We ran HSE06 on SrYCuSe$_3$ (strontium yttrium copper selenide) (#63) and found that its calculated widest gap near the Fermi level is 1.946 eV and its calculated gap between filled and empty levels is 1.946 eV.
When the Pt$_2$GeSi$_2$ (010) surface (#11) (3.6 Å thin film) is calculated with TM (remark: doubtful), the density of states within about 0.2 eV of the Fermi level is 0.296 states/eV per atom.
When TiNiGe (titanium nickel germanide) (#157) is calculated with HSE06, the density of states within about 0.4 eV of the Fermi level is 0.391 states/eV per atom.
We ran HSEsol on SnPtO$_4$ (tin platinum oxide) (#65) and found that its calculated band gap is 1.36 eV.